{"formula": "Cr1 Ga2 O5", "sg": "Cc, #9", "xc": "r²SCAN+U", "remark": "the magnetic order is undecided", "maximum local magnetic moment [μ_B]": 1.91, "spontaneous magnetization [T]": 0.30, "absolute spin polarisation at the Fermi level [%]": 100, "energy change from FM to the most stable non-FM ordering [meV per magnetic atom]": 0.0}